Simulation summary

We ran DFT (r2SCAN) on beryllium monoxide (space group P6₃/m) and found that its unit cell dimension a is 6.398 Å and its lattice parameter c is 2.748 Å.
We ran WC on K₃CrO₈ (space group I4̄2m) and found that its theoretical largest energy gap near the Fermi level is 1.656 eV and its theoretical electronic gap between occupied and empty levels is 1.656 eV.
We ran DFT (r2SCAN) on a (100)-oriented surface of Cr₅NiS₈ (space group P1̄) (10.1 Å thick layer) (remark: not the ground state; doubtful) and found that its work function Φ is 4.80 eV.
When a zinc-on-gallium substitution (site 3 of 7) in Mg₃Ga₁₃ (space group Amm2) (1 out of 26) is calculated with hybrid DFT (HSE06), the ΔE_sub is 0.06 eV.
When Co₂PtNiCu₄ (space group P3m1) is calculated with EAM (force field), the arithmetic mean of the Voigt and Reuss shear moduli is 52.07 GPa, the VRH Young's modulus is 139.4 GPa, the C11 is 230.5 GPa, the C12 is 133.7 GPa, the C13 is 82.00 GPa and the C33 is 244.7 GPa.
We ran DFT (r2SCAN) on a neutral gallium antisite on the rhodium site (5-fold site) in Y₂Rh₃GaGe₄ (space group P4̄m2) (cell size N_atoms = 30) and found that its mean outward relaxation of the nearest neighbours around the defect is 0.025 Å and its maximum atomic displacement in the host lattice is 0.453 Å.
When a nanosheet of VTe₅ is calculated with DFT (LDA), the mean density of states in a window of roughly ±0.4 eV centred on EF is 0.414 states/eV per atom, the near-EF spin polarization is 49.45 % and the highest spin moment of any atom is 1.543 μ_B.
We ran PET-MAD-S 1.6 (machine-learned potential) on Sc8P2TeSeS4 (space group C2/m) and found that its average volume per atom is 19.4 Å^3/atom.
When a neutral tungsten antisite on the titanium site (next to 8 Ti and 6 W) in Ti₃W₅ (space group C2/m) (24-atom supercell, W-rich conditions) is calculated with TM (remark: doubtful: it includes the strain energy of another functional's geometry), the energy of formation is -0.26 eV.
We ran DFT (r2SCAN) on Zr substituting for Ti (site 3 of 4) in Ti5Nb3CN7 (space group Cm) (1 in 10) and found that its mean density of states in a window of roughly ±0.4 eV centred on EF is 0.382 states/eV per atom.
We ran DFT-PBEsol on SrCo₃Rh₂P₂ (space group Cm) and found that its bulk modulus B0 is 157 GPa.
When a (112̄0)-oriented surface of ordered Ga₀.₅Al₀.₅Bi (space group R3m) (6.7 Å thick layer) is calculated with hybrid DFT (HSE06) (remark: doubtful), the E_vac − E_CBM is 4.31 eV.
We ran DFT (r2SCAN) on a silicon-on-germanium substitution in BeGeSb₂ (space group I4̄2d) (1 out of 10) and found that its unit cell dimension a is 5.863 Å, its lattice parameter c is 11.78 Å, its mean dopant-site bond length (CN = 4) is 2.599 Å and its relative change in volume per atom is -0.319 %.
We ran DFT (r2SCAN) on ScPdNiGa (space group F-43m) and found that its average volume per atom is 14.7 Å^3/atom.
When a (010)-oriented surface of La₆PAs₅ (space group C2/m) (19.4 Å thick layer) is calculated with DFT (r2SCAN), the work function Φ is 3.42 eV.
When a (112̄0)-oriented surface of BaPdP (space group P6₃/mmc) (6.2 Å thick layer) is calculated with hybrid DFT (HSE06), the mean density of states in a window of roughly ±0.2 eV centred on EF is 0.475 states/eV per atom.
When Pb substituting for Y in YScCu2O2Se2 (space group P4mm) (1 in 4) is calculated with DFT (r2SCAN), the unit cell dimension a is 3.806 Å, the lattice parameter c is 8.843 Å, the mean dopant-site bond length (CN = 4) is 2.419 Å and the relative change in volume per atom is 2.759 %.
We ran hybrid DFT (HSE06) on a phosphorus-on-oxygen substitution (site 1 of 4) in KLiCd₃O₄ (space group Cm) (1 out of 12) and found that its unit cell dimension a is 12.07 Å, its unit cell dimension b is 3.710 Å, its lattice parameter c is 8.914 Å, its mean dopant-site bond length (CN = 4) is 2.541 Å and its relative change in volume per atom is 5.232 %.
When the (110) surface of NbW (space group P4/nmm) (11.2 Å film) is calculated with r2SCAN+SOC, the mean density of states in a window of roughly ±0.2 eV centred on EF is 1.117 states/eV per atom.
We ran DFT (r2SCAN) on Ni₂In₃Au₅Ag₂ (space group Imm2) and found that its average volume per atom is 17.2 Å^3/atom.
When a (111)-cut slab of Y₂FeGa₆ (~15 Å thick, indexed on the ordered crystal's axes) is calculated with DFT-PBEsol, the work function Φ is 4.23 eV.
When neutral interstitial carbon in YScCTe (space group P6₃mc) (32-atom supercell, elemental reference states) is calculated with AM05 (remark: doubtful: it includes the strain energy of another functional's geometry), the energy of formation is 0.34 eV.
When TiVMo₂Pd₂ (space group Imma) is calculated with DFT-PBEsol, the average volume per atom is 14.7 Å^3/atom.
When a tin-on-antimony substitution in a sheet of AgSbGa₂S₅ (1 out of 4) is calculated with hybrid DFT (HSE06) (remark: doubtful), the total spin magnetic moment of the cell is 0.006 μ_B and the highest spin moment of any atom is 0.001 μ_B.
When a (001)-oriented surface of Zr₄TaN₄ (space group I4/m) (4.6 Å thick layer) is calculated with hybrid DFT (HSE06), the work function Φ is 2.74 eV.
We ran SevenNet-l3i5 (machine-learned potential) on Ba₂MgSeO₆ (space group Fm3̄m) and found that its arithmetic mean of the Voigt and Reuss shear moduli is 70.45 GPa, its VRH Young's modulus is 176.6 GPa, its C11 is 177.5 GPa, its C12 is 90.38 GPa, its C44 is 97.25 GPa and its Poisson's ratio (Hill) is 0.254.
When a nanosheet of ZrTeS₄ (space group P2/m) (layer count 2) is calculated with HISS+SOC, the ionization potential is 6.47 eV.
When a (101)-oriented surface of MgY₈S₄ (space group I4/m) (7.3 Å thick layer) is calculated with SOGGA, the theoretical band gap is 0.00 eV.
When La2Y2Zn3Ga (space group R3m) is calculated with DFT (r2SCAN), the mean density of states in a window of roughly ±0.4 eV centred on EF is 0.841 states/eV per atom, the arithmetic mean of the Voigt and Reuss shear moduli is 30.02 GPa, the VRH Young's modulus is 76.58 GPa, the enthalpy of mixing ΔH_mix from the R3̄m end members La₄Zn₃Ga and Y₄Zn₃Ga is 22.17 meV/atom, the Poisson's ratio (Hill) is 0.275 and the speed of sound (longitudinal, polycrystalline) is 4.004 km/s.
We ran DFT (r2SCAN) on Hf4ZnGaN2 (space group P-6m2) and found that its mean density of states in a window of roughly ±0.4 eV centred on EF is 0.290 states/eV per atom.
When a (010)-oriented surface of AgGa₄Al₃ (space group C2/m) (4.3 Å thick layer) is calculated with DFT (r2SCAN), the average nearest-neighbour interatomic distance is 2.673 Å, the distance between the top and bottom atomic planes of the slab is 2.885 Å and the min. internuclear distance is 2.597 Å.
We ran MS0 on a selenium-on-iodine substitution in NaH₄O₂I (space group P1̄) (1 out of 6) and found that its theoretical largest energy gap near the Fermi level is 2.720 eV and its theoretical electronic gap between occupied and empty levels is 1.061 eV.